First-principles data

PET-OMat-S (machine-learned potential) run on CaO₂ [C2/c], -4.5% biaxial strain in the (001) plane finished: ΔE vs. the undeformed cell = 32.69 meV per atom, avg. in-plane stress (+ = tension) = -9.613 GPa